compound, space group, system, theory, remark, E_form [eV]
MgWPt2, "P4/mmm, No. 123", "Pt_Mg^0 defect, 32-atom supercell, elemental reference states", PBEsol, -, 0.07
Sc2HfIr9, "P4/mmm, No. 123", "B_i^0 defect, 24-atom supercell, elemental reference states", AM05, doubtful: it includes the strain energy of another functional's geometry, -1.83
MnPdAl2, "P4/mmm, No. 123", "Mn_Pd^0 defect, 32-atom supercell, elemental reference states", PBEsol, -, 1.67
ZrPd5As, "P4/mmm, No. 123", "v_Zr^0 defect, 28-atom supercell, elemental reference states", HSE06, doubtful: it includes the strain energy of another functional's geometry, 3.31
monoclinic CoGeO3, -, "v_O^0 defect (site 2 of 3), 40-atom supercell, elemental reference states", GAM, doubtful: it includes the strain energy of another functional's geometry, 2.86
Nb8Pd, "I4/mmm, No. 139", "v_Nb^0 defect (14-fold site), Pd-rich limit, 27-atom supercell", r2SCAN-L, doubtful: it includes the strain energy of another functional's geometry, 2.88
Co3AuSb12, "R-3, No. 148", "v_Sb^0 defect (next to 1 Au, 1 Co and 2 Sb), 32-atom supercell, elemental reference states", PET-OMat-S (machine-learned potential), -, 1.60
Ag2GaGeTe4, I-4, "neutral Ga vacancy, 32-atom cell, from the pure elements", HSE06, doubtful: it includes the strain energy of another functional's geometry, 0.05
Ta3Pd2, I4/mmm, "neutral Pd vacancy, 25-atom cell, Pd-rich", r2SCAN, -, 2.29
ordered Ta0.5Nb0.5Mo, "Pmmm, No. 47", "Ta_Mo^0 defect (next to 4 Mo and 4 Nb), 32-atom supercell, elemental reference states", r2SCAN, -, 0.00
LiAg2BiCl6, "R3, No. 146", "v_Ag^0 defect (site 2 of 2), 30-atom supercell, elemental reference states", rVV10, doubtful: it includes the strain energy of another functional's geometry, 1.04
Mn3Fe3Pt2Ni4, "P2/m, No. 10", "Pt_Mn^0 defect (next to 4 Mn, 6 Ni and 2 Pt), 36-atom supercell, elemental reference states", PBEsol, -, -0.64
Sb3Te2S, P-3m1, "neutral B interstitial, 48-atom cell, from the pure elements", PET-OMat-S+D3(BJ) (machine-learned potential), -, 1.80
Ru2RhCo3Al6, "Pm, No. 6", "v_Co^0 defect (site 1 of 3), 36-atom supercell, elemental reference states", PBEsol, -, 1.51
Hf2Ti2CN3, "R3m, No. 160", "v_Ti^0 defect (next to 3 C and 3 N), 32-atom supercell, elemental reference states", PBEsol, -, 5.96
Rb2AgPS4, "P-1, No. 2", "v_S^0 defect (site 2 of 4), 32-atom supercell, elemental reference states", HSE06, doubtful: it includes the strain energy of another functional's geometry, 1.54
CaScHf2N4, "Imma, No. 74", "v_N^0 defect (next to 2 Ca, 3 Hf and 1 Sc), 32-atom supercell, elemental reference states", BEEF-vdW, doubtful: it includes the strain energy of another functional's geometry, 3.92
Cs2PbCl2At2, I4/mmm, "neutral At-on-Cl antisite, 35-atom cell, from the pure elements", r2SCAN+rVV10, doubtful: it includes the strain energy of another functional's geometry, 1.39
Mg11YCu, "C2/m, No. 12", "Y_Cu^0 defect, 52-atom supercell, elemental reference states", r2SCAN+SOC, doubtful: it includes the strain energy of another functional's geometry, 0.99
Tl2PtCl5Br, I4mm, "neutral Br vacancy, 36-atom cell, from the pure elements", GAM, doubtful: it includes the strain energy of another functional's geometry, 0.95
Zr3RhNiAuZn3, "P3, No. 143", "Au_Zr^0 defect, 27-atom supercell, elemental reference states", WC, doubtful: it includes the strain energy of another functional's geometry, 1.59
Mg3Ga, Pmmn, "neutral Ga vacancy, 32-atom cell, Ga-rich", OFR2, doubtful: it includes the strain energy of another functional's geometry, 1.19
Rb2Li2ZrTe4, "C2, No. 5", "v_Li^0 defect (site 2 of 2), 36-atom supercell, elemental reference states", PBEsol, -, 2.51
LaZnRhGe2, "I-4m2, No. 119", "C_i^0 defect, 25-atom supercell, elemental reference states", r2SCAN, -, 2.82